[Ce(HSO₄)(H₂O)₇]³⁺(aq), dodecahedral, singlet, ligand bound by 1 sulfuryl O, protonated at sulfuryl O; ligand, in any protonation state: sulfate | B3LYP-D4/C-PCM with 12 explicit outer waters | average Ce–O bond length to the ligand's sulfuryl O atoms 2.341 Å | average Ce–OH₂ bond length 2.413 Å | nHB donated to outer-shell waters 13 | total number of HBs accepted from the outer solvating waters 0.00